Q: What does PBEsol on r²SCAN geometries give for Y on Si's site in TaSi2 (P6222) (rich limits set by the pure elements or spontaneous vacancies, ignoring other compounds) (remark: not checked against measurements)?
A: The defect formation energy of dissolved Y, Ta-rich chemical potentials, bulk Y reference is 2.33 eV and the defect formation energy of dissolved Y, Si-rich chemical potentials, bulk Y reference is 3.21 eV.

Task: estimate the r²SCAN-D4/SMD//B3LYP-D4 with no outer waters result for the aqueous conversion of [Fe(C2H3O2)3(H2O)3] (octahedral, sextet, ligand bound by 3 carboxyl O) to [Fe(C2H3O2)3(H2O)] (octahedral, sextet, ligand bound by 5 carboxyl O) (balanced by liquid water; ligand, in any protonation state: acetate) (remark: not checked against measurements).
Answer: standard Gibbs free energy change at 25 °C 1.6 kJ mol⁻¹

Q: What does r²SCAN ΔSCF give for the Zr vacancy neighboring Ta on the Hf site in ordered Hf0.5Zr0.5O2 (Pc) (polar orthorhombic phase, Hf and Zr in alternate (001) planes, charge -3, atom: O with 1 Hf at 1.97 Å and 1 Zr at 1.97 Å, 2.2 Å from the defect) (remark: such values missed their lab check)?
A: The O 1s BE shift referenced to the same crystallographic site in the pristine host is -1.28 eV, the O 1s XPS chemical shift vs. the mean of all oxygen sites in the defect-free crystal is -1.50 eV, the initial-state contribution to the O 1s core-level shift relative to the same site in the perfect crystal is -1.17 eV and the screening contribution to the O 1s binding-energy shift with respect to the corresponding site in the pristine crystal is -0.11 eV.

Task: estimate the r²SCAN on HSE06 geometries result for the Hf vacancy neighboring Ti on the Hf site in zircon-type HfSiO4 (charge -1, spin 1/2, about C1 symmetry, nucleus: Si with 4 O at 1.63 Å, 3.41 Å from the atom with the most spin) (remark: this charge is never the stable one).
Answer: site spin magnetisation (Voronoi-cell integration) -0.001 electrons

Task: estimate the PBEsol on HSE06 geometries result for N on the O site neighboring Ga on the In site in bixbyite In2O3 (charge +3, spin 1, on the In site with 6 O at a mean 2.19 Å, about C1 symmetry, nucleus: In with 6 O at 2.09 to 2.48 Å, 3.36 Å from the atom with the most spin) (remark: the ground state is unsure; the isotropic part lacks core polarization).
Answer: Fermi contact hyperfine parameter a of ¹¹⁵In 12.4 MHz and b(¹¹⁵In) (A∥ = a + 2b) 3.37 MHz

Task: estimate the HSE result for Ir on the Ti site in rutile TiO2 (P42/mnm) (charge +3, spin 1, about D2h symmetry, nucleus: O with 3 Ti at 1.94 to 2.00 Å, 4.56 Å from the atom with the most spin, mean of 8 alike) (remark: the ground state is unsure; the sign means little, as η is near 1).
Answer: ¹⁷O quadrupole coupling constant -1.42 MHz and nuclear quadrupole coupling asymmetry η 0.96

Task: estimate the HSE06 ΔSCF on r²SCAN geometries result for interstitial Ir in 4H-SiC (4H polytype, charge +3, atom: Si with 4 C at 1.75 to 2.04 Å and 1 Ir at 2.20 Å, 2.2 Å from the defect) (remark: such values missed their lab check; the frozen core may make Si's shifts 10 to 20% too large).
Answer: Si 2p BE shift referenced to the same crystallographic site in the pristine host 2.19 eV and Si 2p XPS chemical shift vs. the mean of all silicon sites in the defect-free crystal 2.21 eV

Task: estimate the r²SCAN+rVV10 result for the etch step Cl2(g) → Cl (on a further Ge) + Cl (on the site's own Ge), with the surface's Ge-Ge and Ge-Ge parted, and Ge-H formed (the first reaction of Cl2 near the Ge-Ge chain bond of (*Ge)(*GeH)2GeH) on (110)-oriented germanium in which every top surface atom carries one H atom (supercell cross-section 1.36 nm²).
Answer: zero-point vibrational energy (ZPVE) correction to the barrier height from the adsorbed state -0.03 eV, zero-point energy correction to the TS energy with respect to the isolated reactants -0.03 eV, ZPE correction to E_ads (before reaction) 0 eV and zero-point term in the energy of reaction, referenced to the separated reactants 0.00 eV

Task: estimate the r²SCAN+rVV10//rev-vdW-DF2 result for decomposition of SiH3N(CH3)2* to SiH2N(CH3)2* + H* on Ni/Si-terminated NiSi(111) preloaded with 1.9 (Cp)/nm² (cell cross-section 1.54 nm^2) (remark: the same calculation in rev-vdW-DF2 missed its lab check on clean surfaces' barriers; an adsorbed state may be short-lived; the saddle has no imaginary mode on a rigid slab; the saddle is mainly another motion than the bond's breaking).
Answer: barrier height from the adsorbed reactant to the transition state 0.10 eV

Task: estimate the BEEF-vdW on rev-vdW-DF2 geometries result for an ordered monolayer of the phosphonic acid C10H6F17O3P (R-PO(OH)2 → RPO3H* + ½ H2, R = 1H,1H,2H,2H-perfluorodecyl) on clean Ru(0001) (2.27 molecules per square nanometre, with 1 in the computational cell) (remark: this kind of calculation missed its lab check; such changes were mostly too negative).
Answer: Φ_coated − Φ_uncoated -0.60 eV

Task: estimate the PBE0-D3(BJ) on r²SCAN+rVV10 geometries result for one H2 molecule in amorphous LaAlO3 (at one cell's bottleneck, in a ring of 1 Al, 3 La and 4 O atoms, centred 1.83 Å from the nearest atom of the undisturbed glass, closest contact H to O 1.89 Å) (remark: not checked against measurements; a learned potential made the glass; for the intact gas, which may also react with the glass; a lower path may be missing; a structure isn't fully relaxed).
Answer: bottleneck energy of the easiest diffusion path through the glass, relative to the most stable site 1.30 eV

Task: estimate the ωB97M-V/SMD//B3LYP-D4 with no outer waters result for [Pt(C2O4)(OH)2(H2O)2] (solvent: water) (octahedral, singlet, ligand bound by 2 carboxyl O; ligand, in any protonation state: oxalate).
Answer: min. Wiberg BO for Pt–O(carboxyl) 0.35, Pt–O(ligand carboxyl) Wiberg bond order (max.) 0.49, lowest Pt–OH WBI 0.55, max. WBI(Pt–OH) 0.63, minimum Pt–water Wiberg bond order 0.27 and max Wiberg BO for Pt–aqua bonds 0.33

Q: What does LAK on r²SCAN geometries give for a Ga atom (bonded to 4 O at 1.83 to 1.88 Å) in amorphous Ga-Zn-O with Ga:Zn = 5:1 (quenched structure 4, no defects) (remark: such values missed their lab check; a learned potential made the glass)?
A: The ⁷¹Ga QCC (C_Q) is -14.5 MHz.

Task: estimate the r²SCAN+rVV10 result for a loss peak (mostly the bend of OH bonded to two Al) in the infrared difference spectrum (after less before, reacting groups only, field normal to the surface, 20 cm-1 line width) of the step O-H* + HfCl4 → O-HfCl3* + HCl on a-Al2O3 terminated by OH at an areal density of 7.2 nm⁻² (supercell cross-section 1.1 nm²) (remark: such values missed their lab check in r2SCAN+rVV10; one small patch, and a learned potential made the glass; other bonds also changed, which the equation doesn't show; the product may have lower forms).
Answer: harmonic frequency 1096 cm^-1

Q: What does r²SCAN give for interstitial H neighboring interstitial H in ZnSe (charge 0, atom: Zn with 4 Se at 2.44 to 2.46 Å, 4.6 Å from the defect)?
A: The QTAIM atomic charge of Zn in the ground state is 0.80 e and the change in Zn Bader charge relative to the perfect crystal is 0.00 e.

Q: What does transition-state theory with Eckart tunneling on ωB97M-V//ωB97X-D3(BJ) give for the gas-phase oxidative addition IrCl(CO)3 + SiH2Cl2 → Ir(SiH2Cl)Cl2(CO)3 (remark: this method missed its lab check on rates; may be far slower at low pressure)?
A: The log10 k at 100 °C (high-pressure limit, k in cm³ molecule⁻¹ s⁻¹) is -30.0, the log10 k at 200 °C (high-pressure limit, k in cm³ molecule⁻¹ s⁻¹) is -26.9, the log10 k at 300 °C (high-pressure limit, k in cm³ molecule⁻¹ s⁻¹) is -24.9 and the log10 k at 400 °C (high-pressure limit, k in cm³ molecule⁻¹ s⁻¹) is -23.4.

Task: estimate the harmonic transition-state theory on rev-vdW-DF2 result for the reaction MoH2Cp2* → MoH2(Cp)* + (Cp)* on Mo(321) precovered with 6.6 CO per nm² (1.67 nm² cell) (remark: this method missed its lab check on clean surfaces' barriers; the barrier may be too high, as the path starts above the reactants' lowest state; may be too fast, as any rise to the separated fragments isn't counted).
Answer: log10 of the probability of reaction per impinging gas molecule at 300 °C, provided the layer does not block it 0.0

Task: estimate the r²SCAN on r²SCAN+rVV10 geometries result for adsorbed atomic O on SiO2(10-10) (α-quartz) hydroxylated with 7.6 vicinal silanols per nm² (θ = 0.76 nm⁻²) (remark: at best metastable, as a reacted form is lower; a bond of the surface opens).
Answer: ΔVL on adsorption with respect to the adsorbate-free substrate -0.03 eV

Task: estimate the PBEsol ΔSCF on r²SCAN geometries result for Be on the Ga site neighboring Al on the Ga site in beta-Ga2O3 (C2/m) (charge -1, on the Ga site with 6 O at 1.94 to 2.07 Å and the Ga site with 4 O at 1.84 to 1.87 Å, atom: Al with 6 O at 1.87 to 1.99 Å, part of the defect) (remark: such values missed their lab check, which had only other elements).
Answer: Al 2p core-level shift with respect to Al_Ga in the 0 charge state -0.39 eV

Task: estimate the PBEsol ΔSCF on r²SCAN+rVV10 geometries result for a Zr atom (in C9H17N2Zr; bonded to 2 N and 5 C, and to 2 O of the surface) of the adsorbed product of the step ZrCp(NMe2)3 → Zr(C5H5)(NMe2)2* + NMe2* on clean (10-10) surface of wurtzite ZnO (θ = 0.75 nm⁻²) (remark: not checked against measurements; the product may have lower forms; less sure for a transition metal in a compound).
Answer: Zr 3d5/2 core-level binding-energy shift relative to Zr bonded to 3 N and 5 C in gaseous ZrCp(NMe2)3 1.45 eV

Q: What does r²SCAN-D4//ωB97X-D3(BJ) give for the gas-phase dissociation ScPhCl2 → ScPhCl + Cl (remark: not checked against measurements)?
A: The energy required to break the bond at T = 0 K is 5.33 eV.

Task: estimate the rev-vdW-DF2 result for TiCpCl3 adsorbed on Si-terminated C54-TiSi2(111) precovered with 8.8 Si per nm² (1.82 nm² cell) (remark: this method missed its lab check on clean surfaces; the search may have missed a lower arrangement of the layer; the clean surface's cell may differ in width).
Answer: E_ads − E_ads(clean surface), positive if weaker -0.09 eV

Task: estimate the DD-RSH-CAM result for Au on the Zn site in ordered ZnSe0.25S0.75 (P-43m) (ordered phase of the alloy) (remark: this method missed its lab check on levels).
Answer: ZPL energy for electron capture by the 0 charge state 2.38 eV, relaxation energy for electron capture in charge state 0 0.34 eV, mean phonon energy ħω for electron capture at q = 0 28 meV, classical nonradiative multiphonon (NMP) barrier for electron capture in charge state 0 3.09 eV, PL band maximum ħω_max for radiative capture of a CBM electron in charge state 0 2.05 eV and emission bandwidth at 300 K for electron capture by a center of charge 0 0.33 eV

Task: estimate the r²SCAN with semicore states result for the 30 In atoms in amorphous InGaZnO_x (In/Ga/Zn molar ratio 5/1/6) (quenched structure 7, no defects) (remark: such values missed their lab check, which had only other elements; a learned potential made the glass).
Answer: site-averaged absolute value of C_Q for ¹¹⁵In (all In sites) 210 MHz, average absolute nuclear quadrupole coupling constant (C_Q) of ¹¹⁵In for the 15 sites with 5-fold oxygen coordination 229 MHz and average absolute nuclear quadrupole coupling constant (C_Q) of ¹¹⁵In for the 13 sites with 6-fold oxygen coordination 185 MHz

Task: estimate the optB88-vdW//rev-vdW-DF2 result for the reaction Al(EtCp)I* → Al(EtCp)* + I* on Al-terminated Ni2Al3(10-11) (remark: this method puts whole depositions too far uphill).
Answer: energy of reaction with all species adsorbed separately -0.24 eV

Task: estimate the ωB97M-V/SMD//B3LYP-D4 with no outer waters result for aqueous [Ce(HO2)(O2)(H2O)5]⁺ (roughly capped square antiprismatic, singlet, ligand bound by 3 O and 1 OH, protonated at coordinated O; ligand, in any protonation state: peroxide).
Answer: Ce IAO atomic charge 1.24 e, IAO-derived net charge of bound O2 -0.79 e, IAO-derived net charge of bound HO2 -0.35 e, mean net charge per inner-sphere water molecule in the intrinsic atomic orbital basis 0.18 e and intrinsic atomic orbital (IAO) charge of the most positive hydrogen 0.431 e

Task: estimate the rev-vdW-DF2 result for the reaction Ru(chd)(CO)3* → Ru(chd)(CO)2* + CO* on Al/Ru-terminated RuAl(110) (chd: 1,3-cyclohexadiene) (remark: the barrier may be too low, as DFT didn't follow the whole path).
Answer: Ru–C distance in the transition state, breaking bond 2.83 Å, magnitude of the imaginary frequency at the transition state in the rigid-slab approximation 70 cm^-1, net Bader charge on the adsorbate in the activated complex -2.09 e and zero-point vibrational energy correction to the forward reaction barrier -0.02 eV

Q: What does r²SCAN molecular dynamics give for the recoil ejection of HfF from the surface of m-HfO2(-111) surface, modified from bare by replacing O with 2 F (3.1 nm⁻²) (one trajectory at a recoil energy of 16.55 eV, collective outward-normal kick to HfF including bridging ligands, 4 Hf-O, 2 Hf-F and 1 F-Hf surface bonds, Hf 1.78 Å below the highest atom, 1.31 nm² cell, 0 K, departing species defined as the kicked atoms and any ligands hanging on them, excluding any that split off) (remark: may be off, as the trajectory didn't conserve energy well)?
A: The normal kinetic energy of the departing fragment at 14.38 fs is 14.22 eV, the normal kinetic energy of the departing fragment at 26.82 fs is 11.17 eV, the normal kinetic energy of the departing fragment at 43.66 fs is 7.96 eV, the normal kinetic energy of the departing fragment at 63.08 fs is 5.28 eV, the normal kinetic energy of the departing fragment at 88.12 fs is 3.92 eV and the normal kinetic energy of the departing fragment at 116.91 fs is 2.40 eV.

Q: What does RPBE give for the Al vacancy neighboring interstitial O in TaAl3 (I4/mmm) (Al vacancy at Wyckoff 2b, D0_22 structure) (remark: not checked against measurements; probably only metastable against splitting into two defects)?
A: The formation energy above that of the most favorable O site, at the Al-rich extreme where the formation energy of a native defect falls to zero is 3.05 eV, the formation energy above that of the most favorable O site, at the Ta-rich extreme where the formation energy of a native defect falls to zero is 0.49 eV and the relative formation energy of O (most stable site = 0) at chemical potentials midway between the two limits is 1.70 eV.

Task: estimate the r²SCAN on HSE06 geometries result for W on In's site next to interstitial F in InGaZnO4 (P2/m) (Ga and Zn ordered in rows, charge +1, spin 1/2, on the In site with 6 O at a mean 2.19 Å, about Cs symmetry) (remark: sensitive to the k-mesh).
Answer: sum of F atomic spin populations 0.00 electrons, sum of Ga atomic spin populations 0.00 electrons, sum of In atomic spin populations 0.05 electrons, sum of O atomic spin populations 0.20 electrons, sum of W atomic spin populations 0.74 electrons and sum of Zn atomic spin populations 0.00 electrons

Task: estimate the optB88-vdW//rev-vdW-DF2 result for the reaction Co(Me-amd)2* → Co(CH3NC(CH3)NCH2)(Me-amd)* + H* on Co/Si-terminated CoSi(100) precovered with 14.1 Si per nm² (1.56 nm² cell, Me-amd: N,N'-dimethylacetamidinate) (remark: the same calculation in rev-vdW-DF2 missed its lab check on clean surfaces' barriers; the surface itself rearranges; the clean surface was searched harder than the layer; it binds differently on the clean surface).
Answer: difference in gas-referenced transition-state energy between the covered and clean surfaces (covered − clean) 1.23 eV

Task: estimate the r²SCAN + Kubo-Greenwood on PBEsol geometries result for randomly placed Mo atoms on Si sites in MoSi2 (I4/mmm) (12.2 per 100 lattice sites, or 18% of the Si sites, begun with parallel moments, atoms at rest, averaged over directions, two spin channels in parallel) (remark: the true value may be far higher, owing to localization; the host has few or slow carriers, so it may be off severalfold; run without spin, though such a defect may be magnetic; a cell changed shape, which a film might not allow; this functional tends to overestimate metals' moments; relaxed without spin).
Answer: residual resistivity ρ_0 345 micro-ohm cm and ρ_res/c (c = defect concentration) 28 μΩ cm per % of sites